compound; system; theory; energy in BEEF-vdW above the lower structure in its try's report [meV per atom]
rock-salt scandium monosulphide; compare: structure; BEEF-vdW against the same structure relaxed again; 17